First-principles data

* Li2HfWO6 in #7: TASK calculated Eg^dir − Eg (TASK) 0.05 eV